DFT results

[r2SCAN meta-GGA] ScCuB4 [#55]: permittivity at 633 nm (ε1) = 1.9, permittivity at 633 nm (ε2) = 12
[r2SCAN meta-GGA] Sr2Ir3AgGe4 [P-4m2]: width of hyperbolic range = 0.00 eV, mean interband ε2 from 800 to 2500 nm = 44
[r2SCAN meta-GGA] MgZrCuZn [#216]: mean Bader charge (Mg) = 1.56 e, mean Bader charge (Zr) = 1.27 e, mean Bader charge (Cu) = -1.48 e, mean Bader charge (Zn) = -1.35 e
[r2SCAN meta-GGA] NiRh6Al5 [#65]: states at the Fermi level = 0.23 per eV per atom